Simulation summary

At the r²SCAN level, Mn5Sc12C15 [#189] shows a heat of formation of -0.5 eV/atom.